Computed values

compound; symmetry; case; functional; remark; result
WTi3; Fm-3m; -; r²SCAN; -; "NN Ti–Ti separation 2.78 Å; Ti–W nearest-neighbor distance 2.78 Å"
RuCu2Ba3O9; P-3m1; T/K = 300; r²SCAN; "metallic, and in good metals electrons carry most of the heat; the lattice part leaves out scattering by electrons, so may be too high"; "lattice contribution to the thermal conductivity 2.0 W m-1 K-1; isotope-pure lattice thermal conductivity (LTC) 2.0 W m-1 K-1; κ_lat (grain size 100 nm) 1.8 W m-1 K-1; lattice thermal diffusivity (D_lat) 0.73 mm²/s; volumetric heat capacity at constant volume 2.79 MJ/(m³ K); anharmonic linewidth/frequency (heat-capacity-weighted, %) 4.8"
ordered Mg0.75Hg0.25S; P-43m; n-type carriers; r²SCAN+SOC; -; "(S²σ/τ)_max at T = 300 K 2.0 ×10¹⁰ W/(m K² s); (S²σ/τ)_max at T = 600 K 5.4 ×10¹⁰ W/(m K² s); (S²σ/τ)_max at T = 900 K 12 ×10¹⁰ W/(m K² s)"
ZrS2; R-3m; electrons; HSE06+SOC; -; "(S²σ/τ)_max at T = 300 K 16 ×10¹⁰ W/(m K² s); (S²σ/τ)_max at T = 600 K 40 ×10¹⁰ W/(m K² s); (S²σ/τ)_max at T = 900 K 74 ×10¹⁰ W/(m K² s)"